Calculations on SiH₂Cl adsorbed on the Si-terminated CoSi₂(111) surface precovered with 16.1 Si atoms/nm² (surface cell area 1.12 nm²) with rev-vdW-DF2 (remark: this method missed its lab check on clean surfaces) yield a formation energy E_f with respect to gaseous SiH₄, HCl and H₂ of -1.49 eV and an adsorption energy relative to that on the clean surface (positive = destabilized) of 0.25 eV.

With rev-vdW-DF2, we obtain for Al(CH₃)₂Cl₂ adsorbed at the Al-terminated γ-TiAl(110) surface (remark: this method missed its lab check; some starts fell apart, so it may be short-lived) a formation energy relative to Al(s), CH₄(g), HCl(g) and H₂(g) of -2.47 eV.

With DD-PBE0, we obtain for F_O in a-Ga₂O₃ (at an O site with original Ga–O bond lengths of 1.81, 1.89 and 1.90 Å, E_F at the CBM, referenced to ½F₂ and ½O₂) (remark: a learned potential made the glass; not checked against measurements; one site in one model) a defect formation energy, q = +1 of 0.94 eV.

Calculations on RuI on Al-terminated RuAl(100) with rev-vdW-DF2 (remark: this method missed its lab check) yield a ΔE_f (vs. Ru(s), HI(g), H₂(g)) of -0.80 eV.

Calculations on cyclo[C(CH)CHCHCHCH] adsorbed on Si-terminated PtSi(011) (axes b < a < c) with r²SCAN+rVV10//rev-vdW-DF2 (remark: the same calculation in rev-vdW-DF2 missed its lab check) yield an energy of formation from CH₄(g) and H₂(g) of 6.91 eV.

With r²SCAN+rVV10//rev-vdW-DF2, we obtain for H* on Ru(0001) with 3.8 pre-adsorbed CO* per nm² (surface cell area 1.59 nm²) (remark: the same calculation in rev-vdW-DF2 missed its lab check on clean surfaces) a formation energy with H₂(g) as the reference state of -0.66 eV.

With PBEsol on r²SCAN geometries, we obtain for the neutral V(Ru) defect in RuTi in No. 221 (chemical potentials bounded by the elemental phases or spontaneous vacancy formation, competing compounds not considered) (remark: not checked against measurements) a defect formation energy (Ru-rich) of 2.72 eV and a defect formation energy (Ti-rich) of 1.21 eV.

With r²SCAN, we obtain for interstitial H near the interface of SiO2 on the polar faces of 4H-SiC (4.1 Å into the amorphous SiO2 from interface 2, the C face, (000-1), of 4H-SiC against SiO2, bonded to 1 O at charge +1, bonded to 1 Si at charge -1, Fermi level at the VBM of 4H-SiC, against H2 molecules) (remark: one site in one model; not checked against measurements) a formation energy (q = +1) of -0.96 eV, a formation energy (q = 0) of 2.27 eV and a formation energy (q = -1) of 3.99 eV.

With r²SCAN, we obtain for O interstitial in amorphous In-Ga-O (In:Ga = 1:5) (at a site where it rests at charge 0 as a peroxide ion, with O bonded to Ga at 1.88 Å, In at 2.13 Å, and O bonded to Ga at 1.96 Å, Ga at 1.98 Å, Fermi level at the conduction band minimum, against ½O2) (remark: a learned potential made the glass; not checked against measurements, and a related check on crystals missed; one site in one model) a defect formation energy, q = 0 of 0.81 eV and a defect formation energy, q = -2 of -1.37 eV.

With optB88-vdW//rev-vdW-DF2, we obtain for CH3CHC adsorbed on Rh(211) (remark: the same calculation in rev-vdW-DF2 missed its lab check) an energy of formation from CH₄(g) and H₂(g) of 1.99 eV.

With r²SCAN+rVV10//rev-vdW-DF2, we obtain for SiCH₃(ads) on the mixed Mo–Si termination of tetragonal MoSi₂(110) (remark: the same calculation in rev-vdW-DF2 missed its lab check) a formation energy E_f with respect to gaseous CH₄, SiH₄ and H₂ of -0.57 eV.

With rev-vdW-DF2, we obtain for CH₃N(CH₃)CH₂CHN(CH₃)CH₃ adsorbed on the (010) surface of NiSi with mixed Ni/Si termination (lattice parameters b < a < c) (remark: this method missed its lab check) a formation energy E_f with respect to gaseous CH₄, NH₃ and H₂ of 3.88 eV.

Calculations on CCCCC on Al/Sc-terminated Al₃Sc(111) with RPBE//rev-vdW-DF2 (remark: the same calculation in rev-vdW-DF2 missed its lab check) yield an energy of formation from CH₄(g) and H₂(g) of 9.80 eV.

With RPBE//rev-vdW-DF2, we obtain for CHOH on the (111) surface of iridium (remark: the same calculation in rev-vdW-DF2 missed its lab check) a formation energy E_f with respect to gaseous CH₄, H₂O and H₂ of 1.55 eV.

With RPBE//rev-vdW-DF2, we obtain for cyclo[CH2CH2CHCHCH] adsorbed on W(110) (remark: the same calculation in rev-vdW-DF2 missed its lab check) an energy of formation from CH₄(g) and H₂(g) of 5.20 eV.

With HISS, we obtain for fluorine substituting for oxygen in amorphous InGaZnO₄ with a low density of 5.24 g/cm³ (at an O site with original bond lengths of 1.81 and 1.86 Å (Ga–O) and 2.00 Å (Zn–O), E_F at the CBM, relative to ½F₂ and ½O₂) (remark: a learned potential made the glass; not checked against measurements; one site in one model) a defect formation energy, q = +1 of -0.67 eV and a defect formation energy, q = -1 of -0.04 eV.